DFT results

1. intermetallic Cu₃Ag₂Sn in Amm2: r2SCAN ΔEf 0.09 eV atom⁻¹
2. RuCu in Pm-3m: r2SCAN ΔEf 0.45 eV atom⁻¹